First-principles data

Formula, Symmetry, Case, Theory, Remark, Result
zinc blende aluminum antimonide, -, "Sn_{Al} center, 1×10²⁰ cm⁻³ of defects in the +1 charge state, neglecting phonon-carrier scattering", PBEsol (partly with r2SCAN force constants) + T-matrix and Boltzmann transport, the same calculation in r2SCAN missed its lab check on dopants that give free carriers; the defect's scattering is probably a little low, "thermal conductivity (lattice part, 200 K) 34.0 W/m·K; thermal conductivity (lattice part, 400 K) 18.5 W/m·K; thermal conductivity (lattice part, 600 K) 12.5 W/m·K"
"solid Zr(C12H20N)(C7H7) (C12H20N has SMILES CC(C)(C)c1ccc(C(C)(C)C)[n-]1, C7H7 has SMILES C1=CC=C[CH-]C=C1)", -, "crystalline molecular solid, P21/c symmetry, primitive-cell Z = 4", rev-vdW-DF2, -, average Zr–N bond length 2.381 Å; average Zr–C bond length 2.411 Å; minimum intermolecular H–H distance 2.16 Å; smallest intermolecular C–H separation 2.73 Å; minimum intermolecular C–C distance 3.43 Å; smallest intermolecular Zr–C separation 4.36 Å
hafnium oxide, P2_1/c, "baddeleyite form with β = 100° and a < b < c, stretched by the same strain in all directions in the (001) plane, thickness unconstrained", HSE06 on r2SCAN geometries, on a coarse k-mesh that may miss the band edges, E_g at the highest stress reached with r2SCAN 5.66 eV
TiAl3, I4/mmm, "Cl migration by the interstitial mechanism, in the slowest direction, along [001]", PBEsol + harmonic transition-state theory on rescaled r2SCAN geometries and vibrations, "not checked against measurements; most of the impurity would be trapped at vacancies, so a measured diffusivity would be lower", base-10 logarithm of the diffusivity D (m²/s) at 100 °C -14.5; base-10 logarithm of the diffusivity D (m²/s) at 400 °C -10.6; base-10 logarithm of the diffusivity D (m²/s) at 800 °C -8.8; apparent activation energy of the diffusion coefficient at 400 °C 0.64 eV; base-10 logarithm of the Arrhenius prefactor for diffusion in m²/s at 400 °C -5.8
decomposition of surface-bound CHNH to surface-bound CH and NH on silicon-terminated tetragonal WSi2(112), -, -, r2SCAN+rVV10//rev-vdW-DF2, not checked against measurements; the surface itself rearranges, Δ_rE for separately adsorbed species -1.26 eV
glassy InGaZnO4, -, "O atom (bonded to 1 In, 2 Ga and 1 Zn at 1.85 to 2.40 Å), pristine, quenched model 2", r2SCAN with semicore states, such values missed their lab check; a learned potential made the glass, ¹⁷O C_Q 3.64 MHz
amorphous In-Ga-O with In:Ga = 1:2, -, "O atom (bonded to 3 In and 1 Ga at 1.83 to 2.29 Å), pristine, quenched model 2", r²SCAN, such values missed their lab check; a learned potential made the glass, ¹⁷O C_Q -2.39 MHz; η (EFG) 0.38
the aqueous cleavage of the Si-B bond of Si(OH)3-BH3⁻ (a cluster model of boron-doped silicon) by HF2⁻, -, "3 further explicit waters, etchant at 1 mol/L, direct path with no adduct", LC-ωPBE-D3(BJ)/SMD//B3LYP-D4, this method missed its lab check; continuum solvation is poor at so high a charge, activation free energy at 25 °C (largest rise from the reactants or any earlier minimum) 104.0 kJ mol⁻¹; log10 of the pseudo-first-order Eyring rate constant per bond in s⁻¹ at 25 °C and 1 mol/L etchant -5.4
bare (0001) face of ruthenium, -, "reaction RuCpEt(CO)2 → Ru(C5H5)Et(CO)* + CO* (RuCpEt(CO)2 = dicarbonyl(cyclopentadienyl)(ethyl)ruthenium) at a full inhibitor layer of (dimethylamino)trimethylsilane (bound by SiMe3(NMe2) → SiC5H14N* + ½ H2; 1.9 per nm²), less one molecule per cell,, surface cell area 1.57 nm²", r2SCAN+rVV10, -, transition-state Bader charge of the reacting C atom 0.38 e
3-layer stack of α-In2Se3 (fourfold side down) in AbBcA BcCaB CaAbC stacking, -, "stacking written from the bottom layer up, anion sites capitalized", optB86b-vdW, "not checked against measurements; rough, as the gap is nearly or fully closed", atom-averaged electrostatic potential of layer 2 minus that of layer 1 (counting from the bottom) -661.1 mV; atom-averaged electrostatic potential of layer 3 minus that of layer 2 (counting from the bottom) -625.3 mV
reaction [ReO3(OH)(H2O)](aq) ⇌ [ReO4]⁻(aq) + H2O + H⁺(aq), -, -, PBE0-D3(BJ)/SMD//B3LYP-D4 with 12 explicit outer waters, the same calculation in ωB97M-V/SMD missed its lab check; the method's mean absolute error on like measurements is 2.2 log units; a species may have a lower form, pKa (25 °C) -7.8
Cl-covered Si(001)-2×1, -, "reaction BH3(g) + Cl* → BH2* + HCl(g) (exchange with a surface group; the two bonds swap partners) at a surface Si atom, 2.36 nm² cell", HSE06-D3(BJ)//r2SCAN+rVV10, not checked against measurements, "E_a (from the adsorbed state) 1.75 eV; saddle-point energy relative to the reactant asymptote 1.52 eV; reverse activation energy relative to the adsorbed products 1.32 eV; largest energy rise from any state to any later state along the reaction coordinate, including product desorption 1.75 eV"
"OH-terminated α-cristobalite SiO2(101), 4.9 single SiOH/nm²", -, "reaction O-HfBr3* + H2O + H2O → O-HfBr2(OH)* + HBr + H2O (co-reactant's ligand exchange; following O-H* + HfBr4 → O-HfBr3* + HBr; the grafted Hf is bonded to one O and one OH of the surface), 1.63 nm² supercell", RPBE//r2SCAN+rVV10, not checked against measurements, "E_coads of both molecules before reaction, negative = bound -0.80 eV; reaction energy after desorption of the gaseous product, relative to the separated reactants 0.17 eV"
ditantalum nitride, P-31m, Cu_{Ta} center, optB86b-vdW on r2SCAN geometries, not checked against measurements, "E_sol(Cu), μ_Cu = E_bulk(Cu), μ_Ta = E_bulk(Ta) 2.49 eV"
"HCl/O-terminated TiN(111), the O filling every site of the would-be next N layer", -, "undissociated, 1.08 molecules/nm²", r2SCAN+rVV10, an idealized termination, Bader net charge on the adsorbed molecule or its fragments -0.01 e; work function change upon adsorption 0.49 eV
titanium silicon carbide, P6_3/mmc, "Fuchs–Sondheimer p = 0, no grain-boundary scattering, averaged over orientations", RPBE + a Boltzmann size-effect model, not checked against measurements; its bulk resistivity comes from a calculation that missed its lab check, electrical resistivity as a 5 nm thin film at 295 K 35.2 micro-ohm cm; electrical resistivity as a 10 nm thin film at 295 K 27.2 micro-ohm cm; electrical resistivity as a 20 nm thin film at 295 K 23.1 micro-ohm cm; electrical resistivity as a 50 nm thin film at 295 K 20.7 micro-ohm cm
electron-induced loss of a singly charged oxygen cation from gas-phase InOBr leaving neutral InBr and 2 free electrons, -, -, r2SCAN-D4//ωB97X-D3(BJ), not checked against measurements, thermodynamic energy threshold E_thr at 0 K 16.11 eV
gas-phase reaction Ir(acac)(cod) + H2 → IrH(cod) + Hacac, -, "acac: acetylacetonato, cod: 1,5-cyclooctadiene", CCSD(T)//PBE0-D3(BJ), not checked against measurements, "reaction enthalpy change, ΔH_rxn (298 K) 198.2 kJ mol⁻¹"
the reaction MoNCl* + H* → MoN* + HCl* on Mo/N-terminated β-Mo2N(001), -, -, optB88-vdW//rev-vdW-DF2, this method puts whole depositions too far uphill, Δ_rE for separately adsorbed species 2.56 eV
4H-silicon carbide, -, "H_{i}–Ge_{Si} complex, 4H polytype, charge +1, Cs symmetry, local vibrational mode: the highest of 2, mainly a stretch of C-H", PBEsol at r2SCAN's lattice, -, harmonic vibrational frequency 2599 cm^-1
aqueous [MoCl(OH)2(H2O)3], -, "octahedral, quartet", ωB97M-V/SMD//B3LYP-D4 with 12 explicit outer waters, -, total IAO charge on the outer water molecules -0.02 e
the gas-phase ligand exchange Ru(C2H5)Cp(CO)2 + Si2H6 → RuHCp(CO)2 + CH3CH2SiH2SiH3, -, -, transition-state theory with Eckart tunneling on ωB97M-V//ωB97X-D3(BJ), "not checked against measurements; part of the path wasn't followed, so the barrier may be higher", log₁₀[k_∞(100 °C)/(cm³ molec⁻¹ s⁻¹)] -39.9; log₁₀[k_∞(200 °C)/(cm³ molec⁻¹ s⁻¹)] -34.6; log₁₀[k_∞(300 °C)/(cm³ molec⁻¹ s⁻¹)] -31.2; log₁₀[k_∞(400 °C)/(cm³ molec⁻¹ s⁻¹)] -28.7
GaAl7N8, Cm, "interstitial Cr, an ordered alloy", r2SCAN with HSE06 band edges, a lower state may be missing; an unsure finite-size correction, "E_ZPL (hole capture, initial charge +1) 2.85 eV; E_rel (h⁺ capture at q = +1) 0.70 eV; average phonon energy for hole capture in charge state +1 87 meV; Huang–Rhys factor S (lower bound, hole capture, q = +1) 8.1; classical barrier for nonradiative hole capture in charge state +1 1.64 eV; PL FWHM (300 K, hole capture, initial charge +1) 0.60 eV"
interstitial In in amorphous Si4O5N2, -, "defect charge +2, E_F at mid-gap, mean over cells (lowest-energy site in each)", HSE06 on r2SCAN geometries, not checked against measurements; a learned potential made the glass, dissolution energy with respect to a free In atom 0.57 eV
a-In–Ga–Zn–O with cation ratio In:Ga:Zn = 4:2:3, -, "O atom (bonded to 2 In and 2 Ga at 1.94 to 2.22 Å), pristine, quenched model 1", HSE06 on r2SCAN geometries, such values missed their lab check; a learned potential made the glass, ¹⁷O C_Q 3.05 MHz
rutile TiO2 supercell (8 formula units) with 1 Al and 1 Ta substituting for Ti atoms, -, "lowest-energy config. found, (101) film strained to match IrO2, s.g. P1, ideal rutile axes, monodomain, 0 K, const. strain", DFT-LDA, the same calculation in r2SCAN+rVV10 missed its lab check; for one orientation of the dopants; undoped rutile TiO2 comes out much too soft, "cross-plane relative permittivity ε_r from the D–E chord between ±1 MV/cm 102; polarisation response to a 1 MV/cm field normal to the film, in the less polarisable sense 8.32 μC/cm²; out-of-plane energy storage density at 1 MV/cm (stiffer polarity) 4.04 J/cm³"
gaseous MgI(NH2), -, name: amidoiodomagnesium, ωB97M-V//ωB97X-D3(BJ), -, Mg 3s AO contribution to the excess-electron MO (optimized anion) 58 %; I 5p AO contribution to the excess-electron MO (optimized anion) 9 %; added-electron orbital character not attributable to occupied free-atom shells (geometry-optimized anion) 25 %; rms radius of the added electron's orbital at the anion equilibrium geometry 2.5 Å
"initially bare Ge(100), with buckled dimers (p(2×2)), after adsorbing 6.3 Br per nm²", -, 1.28 nm² cell, RPBE//r2SCAN+rVV10, r2SCAN+rVV10 missed its lab check on level shifts, "change in vacuum level on surface modification, aligned to the potential in the slab interior 1.06 eV"
gas-phase reaction Fe(C6H6)(dmbd) → Fe(C6H6) + dmbd, -, "dmbd: 2,3-dimethylbutadiene", a collision-limit estimate on ωB97M(2)//PBE0-D3(BJ), not checked against measurements; the functionals disagree widely; far from the other functionals, "maximum possible log10 k∞ at 200 °C, k∞ in s⁻¹ -26.1; maximum possible log10 k∞ at 300 °C, k∞ in s⁻¹ -18.1; maximum possible log10 k∞ at 400 °C, k∞ in s⁻¹ -12.5"
gas-phase dissociative electron attachment e⁻ + GeMe2(NMe2) → GeMe(NMe2) + CH3⁻, -, -, PBE0-D3(BJ)//ωB97X-D3(BJ), not checked against measurements, thermodynamic energy threshold E_thr at 0 K 1.60 eV
one Pt atom on free-standing monolayer 1H-MoS2 with Re in place of one Mo, -, -, RPBE on r2SCAN+rVV10 geometries, the same calculation in r2SCAN+rVV10 missed its lab check; the top is a crossing of two electronic states, "energy of the transition state for crossing the sheet, with the free atom as zero 1.97 eV; energy change from an adatom on the pristine sheet to the transition state for crossing the sheet 4.11 eV"
β-Si3N4(0001) termination carrying 6.0 NH2 + 6.0 NH per nm², -, "C atom (bonded to 2 H, C and Al; one of 3 alike) of intact adsorbed AlEt3, adsorption density 0.67 nm⁻²", PBEsol ΔSCF on r2SCAN+rVV10 geometries, "its lab check passed, but had no case like this", BE(C 1s) relative to E_vac of the surface prior to adsorption (single-line experimental calibration) 287.10 eV